Q: What does optB86b-vdW on r2SCAN geometries give for dissolved Al in Nb4N3 (I4/mmm) (rich limits set by the pure elements or spontaneous vacancies, ignoring other compounds) (remark: the same calculation in r2SCAN missed its lab check)?
A: The equilibrium activation energy of diffusion by Nb vacancies, from its most stable site (Nb-rich) is 5.23 eV and the equilibrium activation energy of diffusion by Nb vacancies, from its most stable site (N-rich) is 3.22 eV.